First-principles data

Calculations on N2 Nb1 Ti1 (space group No. 166) with r2SCAN meta-GGA yield a volume of 10.1 A^3/atom. Calculations on N16 Ta3 Ti13 (space group No. 221) with r2SCAN meta-GGA yield a heat of formation of -1.78 eV per atom. Calculations on interstitial He in Sc6Ni15Si7 (space group R-3m) with r2SCAN meta-GGA yield a binding energy of a single interstitial He atom of -1.70 eV, an effective volume of one added helium atom of 2.5 Å^3 and a change in total cell magnetisation on addition of one helium atom of 0.00 μ_B. Calculations on As2 Ga1 In1 (space group No. 31) with HSE06 hybrid DFT yield a calculated band gap of 0.69 eV. Measurements on Ga0.5In0.5As (alloy) find a band gap of 0.8 eV (polycrystal, 100 K, direct, n = 5e16 to 2.5e18 cm-3, photoconductivity). Calculations on Si7 Ti17 (space group No. 97) with r2SCAN meta-GGA yield a D_calc of 4.44 g/cm^3, an E_hull (compound itself excluded from the hull) of 55 meV/atom, an E_coh per atom of 5.25 eV per atom and a density of states at the Fermi energy of 0.67 per eV per atom. Calculations on Cd2 F2 O1(0001) (space group No. 164) with r2SCAN+rVV10 yield a semi-local DFT ionization potential (IP) of 7.64 eV and a χ (semilocal DFT) of 6.24 eV. Calculations on O49 Pb2 Si23 (space group No. 1) with r2SCAN meta-GGA yield a stabilisation energy of the self-trapped hole relative to the delocalised hole of 2.07 eV and a STH level depth of 3.70 eV. With r2SCAN meta-GGA, we obtain for CaGeSiO5 (space group C2/c) a D_calc of 4.24 g/cm^3 and an E_coh per atom of 5.85 eV per atom.